Q: What does r²SCAN give for an O atom (bonded to 1 In, 1 Ga and 1 Zn; 3.77 Å from the defect) at an O vacancy (charge 0; the missing O was bonded to 1 In, 2 Ga and 1 Zn; nearest metals In at 1.6 Å, Zn at 2.0 Å, Ga at 2.3 Å, Ga at 2.5 Å and Ga at 2.8 Å) in InGaZnO4 in the amorphous phase (remark: not checked against measurements; a learned potential made the glass; with the core hole its sign may differ)?
A: The ΔEB(O 1s, initial state) with respect to the pristine-film O average is -0.29 eV and the initial-state contribution to the O 1s binding energy shift, referenced to the same atom with no defect present is -0.12 eV.